Calculations on Pt$_{2}$MnAl [#139] with r²SCAN yield an enthalpy of formation of -0.91 eV/atom.
In the lab, Zr0.8Y0.4O2.2 (alloy, cubic, Fm-3m) shows a density of 5.75 g/cm³ (single crystal, 298 K). Calculations on Y2Zr4O11 [Cm] with GGA-PBE yield a ρ$_{calc}$ of 5.66 g/cm^3, a decomposition energy (negative if stable) of -3 meV atom⁻¹ and an energy of cohesion of 7.46 eV/atom.